Simulation summary

amorphous SiO₂ slab bearing 4.1 OH per square nanometer of surface, band of the bend of OH bonded to Si (mixed with the Si-O stretch of OH bonded to Si; motion of the slab's own bonds; the lower in wavenumber of 2 such; one mode per cell) at the reacting site before the step O-H* + SiCl4 → O-SiCl3* + HCl, 1.5 nm² surface cell
functional: r2SCAN+rVV10
remark: such values missed their lab check in r2SCAN+rVV10; one small patch, and a learned potential made the glass; less sure, as it couples to atoms that were held
harmonic wavenumber: 830 cm^-1